Calculated properties

Formula & Symmetry & Theory & Remark & Energy of formation [eV per atom] \\
\hline
Mo1 S3 Se1 W1 & P3m1 & DFT (PBEsol) & doubtful: it includes the strain energy of another functional's geometry & -0.88 \\
Al2 Ni1 Ti1 & I4/mmm & DFT (r2SCAN) & doubtful: it includes the strain energy of another functional's geometry & -0.36 \\